(010) Si4TiZr surface (Amm2), 5.4-Å-thick slab | SevenNet-l3i5 (machine-learned potential) | surface energy: 1.98 J/m2
indium(II) sulfide (C2/m), S_i^0, biaxially strained by +1% in the (001) plane, supercell of 36 atoms, indium-rich | PET-OMat-S (machine-learned potential) (remark: doubtful: it includes the strain energy of another functional's geometry) | formation energy: 2.45 eV